DFT results

Within PBE0, LiNaO6Ta2 (space group Cmmm, orthorhombic) (remark: doubtful: it includes the strain energy of another functional's geometry) is found to have a NaTaO3–LiTaO3 mixing energy (P4/mbm endmembers as reference) of 4.770 meV per atom.
HfNZr (space group Cmmm, orthorhombic) was studied in PBE, where its a-axis length equals 7.545 Å, its lattice constant b equals 7.685 Å, its lattice parameter c equals 3.280 Å, its mass per unit volume equals 9.910 g/cc, its average nearest-neighbor distance ⟨dNN⟩ equals 2.247 Å and its closest atom–atom distance equals 2.232 Å.
The (010) face of GeN2Sn (space group Ima2, orthorhombic) (t_film = 7.7 Å) was studied in HSE06@PBE, where its calculated direct band gap equals 2.532 eV.
Within vdW-DF-cx, the (100) surface of orthorhombic PtSi (space group Pnma) (11.2 Å film) (remark: doubtful: it includes the strain energy of another functional's geometry) is found to have a γ_surf of 1.99 J/m².
Within revPBE, the (0001) face of GaInO3 (space group R-3, rhombohedral) (t_film = 18.8 Å) is found to have a CBM depth below vacuum of 4.19 eV.
A phosphorus-on-sulfur substitution (6-fold site) in a sheet of Bi2GeS2Te2 (1 in every 8 substituted) was studied in LDA, where its calculated width of the largest electronic gap close to EF equals 0.264 eV and its calculated HOMO-LUMO gap equals 0.000 eV.
Within r2SCAN, the (100) face of As5Ga4In (space group I-4, tetragonal) (t_film = 4.6 Å) is found to have a CBM depth below vacuum of 4.25 eV.
The (110) face of IrPd (space group P4/mmm, tetragonal) (t_film = 5.8 Å) was studied in PBEsol, where its DOS near EF (about ±0.2 eV) equals 1.700 states/eV per atom.
A germanium-on-bismuth substitution (next to 6 S) in Bi2S3Sb2Te3 (space group Cm, monoclinic) (1 in every 6 substituted) was studied in PBE+D3(BJ), where its calculated width of the largest electronic gap close to EF equals 0.475 eV and its calculated HOMO-LUMO gap equals 0.000 eV.
Within PBEsol, AgAuNa6O2 (space group Fm-3m, cubic) is found to have a volume of 19.1 Å³ per atom.
Within PBE+D3, As7Ga8S (space group P-4m2, tetragonal) (distant pair) (remark: doubtful: it includes the strain energy of another functional's geometry) is found to have a pairwise interaction energy ΔE_int (positive = repulsive) of 0.052 eV.
MoW4 (space group C2/m, monoclinic) was studied in PBE, where its volume equals 16.1 Å³ per atom.
Within PBEsol, normal spinel magnesium orthostannate (space group Fd-3m, cubic) is found to have an incompressibility of 152 GPa.
Within MS2, the (110) face of AlNbRu2 (space group P4/mmm, tetragonal) (t_film = 8.7 Å) is found to have a DOS near EF (about ±0.2 eV) of 0.472 states/eV per atom.
A lead-on-magnesium substitution in Al3B8Mg (space group P6/mmm, hexagonal) (1 in every 4 substituted) was studied in PBE, where its a-axis length equals 3.030 Å, its lattice parameter c equals 13.76 Å, its mean distance between the dopant and its 12 nearest neighbours equals 2.696 Å and its lattice volume change on a per-atom basis equals 3.823 %.
Within PBEsol, a neutral oxygen vacancy defect (4-fold site) in lanthanum oxide (space group P-3m1, trigonal) (30-atom supercell at -1% equibiaxial strain parallel to (0001), La-rich growth conditions) is found to have a defect formation enthalpy ΔHf of 0.77 eV.
AlCo2In3Mn2 (space group Fmmm, orthorhombic) was studied in PBEsol, where its total magnetic moment per atom equals 0.92 μ_B/atom.
The (010) face of HZO (space group P21/m, monoclinic) (t_film = 7.2 Å) was studied in PBEsol, where its CBM depth below vacuum equals 2.47 eV.
A 2D form of Ga2SeTe (space group R3m, rhombohedral) (2-layer) was studied in r²SCAN+D3(BJ) (remark: doubtful), where its E_vac − E_VBM equals 5.01 eV.
The (11-20) face of thallium indium disulfide-II (t_film = 3.8 Å) was studied in HSE06@PBE, where its calculated band gap equals 2.54 eV. Experiment gives bulk TlInS2 (C2/c) a band gap of 2.2 eV (indirect).
Neutral antisite copper on the silver sublattice in AgAs2CuS2 (space group Pmn21, orthorhombic) (24-atom supercell) was studied in PBE, where its mean radial shift ⟨Δr⟩ of the defect's first neighbours (negative if inward) equals -0.182 Å and its largest displacement of a host atom equals 0.269 Å.
PbPd2Y2 (space group P4/mbm, tetragonal) was studied in rev-vdW-DF2, where its calculated band gap equals 0.00 eV.
The (010) face of PdSn (space group Pnma, orthorhombic) (t_film = 3.9 Å) was studied in PBEsol, where its workfunction equals 4.60 eV.
The (010) face of tantalum pentoxide (space group Pmmn, orthorhombic) (t_film = 13.0 Å) was studied in MACE-MPA-0 (machine-learned potential) (remark: doubtful), where its γ_surf equals 0.69 J/m².
Within PBE0@PBE, a neutral Y vacancy in YGaAl2N4 (space group P-42m) (32-atom cell) is found to have a calculated HOMO-LUMO gap of 1.840 eV, a net magnetic moment of the simulation cell (spin only) of 3 μB and a largest local spin magnetic moment μ_spin of 0.234 μB.
Mo5Nb (space group Cmmm, orthorhombic) was studied in PET-OMAD-S (machine-learned potential), where its E_f equals -0.05 eV/atom.
A boron-on-silicon substitution (next to 4 Si) in SiSn (space group I-4m2, tetragonal) (16.7% B substitution) was studied in PBEsol+D3, where its DOS near EF (about ±0.4 eV) equals 0.214 states/eV per atom.
Within SevenNet-l3i5 (machine-learned potential), a neutral oxygen vacancy defect (next to 1 Cu) in AlCu2InO4 (space group P-3m1, trigonal) (vs. pure elements, 32 atoms/cell) is found to have a defect formation enthalpy ΔHf of 3.81 eV.
The (0001) face of β-silicon nitride (space group P63/m, hexagonal) (t_film = 5.8 Å) was studied in PBE0@PBE, where its E_vac − E_VBM equals 7.47 eV.
The (110) surface of Zn2GeO4 (space group I-42d) (7.6 Å film) was studied in PBE, where its E_vac − E_VBM equals 7.44 eV.
Within PBE, the (001) surface of Au (space group Im-3m) (14.9 Å film) is found to have a γ_surf of 1.01 J/m². As measured, Au (fcc, Fm-3m) has a mean surface energy of 1.4 J/m² (solid surface tension).
Within r2SCAN, O8TaV3 (space group C2/m, monoclinic) is found to have a total magnetic moment per atom of 0.33 μ_B/atom.